Computed values

We ran SevenNet-l3i5 (machine-learned potential) on RbCd₂BO₃F₂ in R32, No. 155 (remark: without LO-TO splitting) and found that its top zone-centre optical mode is 1199 1/cm.
We ran bond-order (force field) on CdZnTe₂ in P3m1, No. 156 ((0001)-plane biaxial strain: +0.75%) (remark: without LO-TO splitting) and found that its top zone-centre optical mode is 223 1/cm.
When PdBr2 in C2/c is calculated with PBE+D3(BJ) (remark: without LO-TO splitting), the top zone-centre optical mode is 260 1/cm.
When Mg₄CdO₅ in Immm, No. 71 (pressure: 4 GPa) is calculated with GGA-PBEsol (remark: without LO-TO splitting), the top zone-centre optical mode is 624 1/cm.
We ran GFN1-xTB (tight binding) on B₂NP in P3m1, No. 156 (remark: doubtful: it relaxed to a cell whose proportions differ from the given one's by over 8%; without LO-TO splitting) and found that its top zone-centre optical mode is 941 1/cm.
We ran PBE+D3(BJ) on CaAgAs in P6̄2m, No. 189 ((0001)-plane biaxial strain: +0.8%) (remark: without LO-TO splitting) and found that its top zone-centre optical mode is 240 1/cm.
We ran GFN1-xTB (tight binding) on NbWS₄ in P6̄m2, No. 187 (remark: without LO-TO splitting) and found that its top zone-centre optical mode is 434 1/cm.
When HfZrN2 in P4/mmm (on the lattice of HfTiN2) is calculated with PET-MAD-S 1.6 (machine-learned potential) (remark: without LO-TO splitting), the top zone-centre optical mode is 586 1/cm.